orthorhombic PbSi3CGe3 [Amm2] / HSE / density of states N(E) averaged over approximately EF ± 0.2 eV: 0.203 states/eV per atom